reaction of [BF3-OH]⁻ with HF in water that breaks the B-O bond of the anion, 3 extra explicit H2O, [etchant] = 1 M, direct route, no adduct | DLPNO-CCSD(T)/CBS//B3LYP-D4 plus ωB97M-V/SMD solvation (remark: this method missed its lab check) | relative Gibbs energy of the pre-reactive complex (25 °C, separated reactants as zero) 17.0 kJ/mol | activation free energy with respect to the isolated reactants at 25 °C (B–F formation with B–O scission) 107.0 kJ/mol | Gibbs energy ΔG of the post-reactive complex relative to the reactants at infinite separation (25 °C) -8.9 kJ/mol
V_O–H complex near the a-HfO2/a-InGaZn4O7 interface, within non-crystalline InGaZn4O7, 6.7 Å from interface no. 1 | DFT-HSE06 (remark: one site in one model; shallow levels aren't counted; the passivant doesn't stay bonded at the defect; includes a wider rearrangement of the stack; its depth differs with its charge) | thermodynamically stable charge state for all Fermi levels in the gap of amorphous InGaZn4O7 3 e
α-cristobalite SiO2(101) with 4.9 Q³ silanols/nm², Si atom (in C4H12NSi; bonded to N and 2 C, and to O of the surface) of the adsorbed product of the step O-H* + SiMe2(NMe2)2 → O-SiMe2(NMe2)* + HNMe2, 0.61 nm⁻² coverage | r²SCAN+rVV10 (remark: the product may have lower forms) | internuclear distance of the silicon-nitrogen bond 1.76 Å | internuclear distance of the silicon-carbon bond 1.85 Å | bond length between adsorbate Si and surface O 1.64 Å | Δz above the uppermost heavy atom of the adsorbate-free surface 1.6 Å
InF3(01-12), ligand transfer F* + HCl → Cl* + HF, which hands Cl to a top In atom (originally bonded to 6 F), 1.17 nm² cell | transition-state theory on ωB97M-V//r²SCAN+rVV10 (remark: r2SCAN+rVV10 missed its lab check on barriers) | log10 of the reaction rate per free site (s⁻¹) from the gas at 1 Torr and 250 °C 4.8 | log10 of the reaction rate per free site (s⁻¹) from the gas at 1 Torr and 350 °C 4.5 | base-10 logarithm of the forward rate constant in s⁻¹ at 150 °C, with the adsorbed state as the initial state 11.2 | base-10 logarithm of the forward rate constant in s⁻¹ at 250 °C, with the adsorbed state as the initial state 11.4 | base-10 logarithm of the forward rate constant in s⁻¹ at 350 °C, with the adsorbed state as the initial state 11.6
diamond cubic Si, Ga–Na complex (Ga(Si)–Na(i)), charge 0, atom: Na with 1 Ga at 2.50 Å and 9 Si at 2.53 to 2.79 Å, part of the defect | HSE06 ΔSCF on r²SCAN geometries (remark: such values missed their lab check, which had only other elements; one k-point can split like atoms by about 0.3 eV) | ΔEB(Na 1s) relative to Na_i (q = +1) -0.52 eV
reactant adduct of the vapor-phase abstraction step TaI5 + SiH3 → TaI4 + SiH3I, doublet state | PW6B95-D3(BJ)//ωB97X-D3(BJ) (remark: not checked against measurements; strong spin-orbit coupling is left out) | H_rel (298 K, separated reactants as zero) -33.2 kJ/mol
isolated neutral He–N atom pair, lowest-energy state found, classical scattering from the repulsive branch, as a function of c.m. collision energy | scalar-relativistic LDA (remark: not checked against measurements) | diffusion cross section at 100 eV 0.566 Å² | diffusion cross section at 300 eV 0.254 Å² | diffusion cross section at 1000 eV 0.0757 Å² | diffusion cross section at 3000 eV 0.0184 Å²
Sb_3 on clean distorted-cubic TaN(100), most stable cluster geometry obtained, surface reaction not included | DFT-PBEsol (remark: the same calculation in r2SCAN+rVV10 missed its lab check; a soft, vacancy-free slab, unlike the real crystal) | Eb = [n E_adatom/slab − E_cluster/slab − (n − 1) E_slab]/n 0.30 eV | adatom detachment energy (one atom, final state an isolated adatom) 0.42 eV | binding energy per atom relative to free atoms (positive = bound) 3.54 eV
unsupported 4-cation-layer HfO2 (110) slab cleaved from the tetragonal P42/nmc phase, indices based on a 3.6 × 3.6 × 5.2 Å unit cell, bare surfaces, symmetry preserved | HSE06 on r²SCAN+rVV10 geometries (remark: not checked against measurements; keeps its phase only while its symmetry is held; the k-mesh can miss a band edge) | ionisation potential averaged over the two faces 8.17 eV | mean electron affinity of the two faces 3.38 eV | calculated bandgap (counting any surface states) 4.79 eV
Ga-Zn-O in the amorphous phase (Ga:Zn at. ratio 1:2), O atom (bonded to 2 Ga and 2 Zn; 2.90 Å from the defect) at an O vacancy holding one H (charge +1; as H on metal; the missing O was bonded to 2 Ga and 1 Zn; nearest metals Ga at 1.8 Å, Zn at 1.9 Å, Zn at 2.5 Å, Ga at 3.2 Å and Zn at 3.6 Å) | DFT-r2SCAN (remark: not checked against measurements; a learned potential made the glass; includes a lasting rearrangement of the glass; without the cell's charged background, about 0.2 eV higher per unit of positive charge; with the core hole its sign may differ) | O 1s binding energy shift without final-state effects, relative to the O average in the defect-free film -0.01 eV | initial-state O 1s core-level shift (CLS) from the same atom's binding energy in the pristine structure -0.02 eV
the gas-phase dissociation MoOCl(OH)⁻ → MoOCl + OH⁻ | ωB97M-V//ωB97X-D3(BJ) (remark: not checked against measurements) | E_diss at 0 K 4.55 eV
Ni1 Si1 (Pnma, no. 62), MnP-type phase, lattice parameters b < a < c, shear deformation in the (100)[010] system with relaxation of the other stresses | DFT-r2SCAN | length of the most stretched Ni–Si bond at 0% shear strain 2.389 Å | length of the most stretched Ni–Si bond at 1.4% shear strain 2.407 Å | length of the most stretched Ni–Si bond at 3.5% shear strain 2.437 Å | length of the most stretched Ni–Si bond at 7% shear strain 2.494 Å | length of the most stretched Ni–Si bond at 10.5% shear strain 2.565 Å | length of the most stretched Ni–Si bond at 10.9% shear strain 2.575 Å
amorphous Ga-Zn oxide (Ga:Zn = 5:1), O atom (bonded to 2 Ga and 1 Zn at 1.79 to 2.05 Å), defect-free, quenched sample 2 | r²SCAN with semicore states (remark: such values missed their lab check; a learned potential made the glass) | electric quadrupole coupling constant C_Q of the O-17 nucleus 5.31 MHz
the gas-phase dissociative ionization e⁻ + GaMe2(nPr) → GaMe2⁺ + nPr + 2 e⁻ | PBE0-D3(BJ)//ωB97X-D3(BJ) (remark: not checked against measurements) | thermodynamic threshold (T = 0 K) 8.84 eV
silicon dangling bond with three oxygen back bonds near the interface between SiO2 and Si(001) (model 2), 2.6 Å into the amorphous SiO2 from interface 1, total charge 0, reaction: Si-H + H2O → Si-OH + H2 | DFT-r2SCAN (remark: one path at one site in one model; the products have a lower arrangement; only H's modes are counted; not checked against measurements) | vibrational zero-point term in the forward activation barrier for ¹H -0.140 eV | ZPE correction to Ea,fwd with D in place of H -0.099 eV | ZPVE correction to the reverse reaction barrier with H 0.065 eV | zero-point correction to the reverse barrier with deuterium 0.046 eV | zero-point energy contribution to ΔE of reaction, with hydrogen -0.205 eV | ZPE correction to the reaction energy (D) -0.145 eV
aqueous hydrolysis of the Si-N bond of Si(NHSiH3)2F-NHSiH3 (Si3N4 cluster model) assisted by ethylenediamine (EDA), 3 additional explicit water molecules, 1 M etchant, associative mechanism | ωB97M-V/C-PCM//B3LYP-D4 (remark: this method missed its lab check; ωB97M-V's Si-N barriers are far below those from measured etch rates) | overall free-energy barrier ΔG‡ (25 °C, largest climb from the reactants or any earlier minimum) 48.0 kJ/mol | log10 of the reaction rate per bond in 1/s from the Eyring equation at 25 °C with 1 M etchant 4.4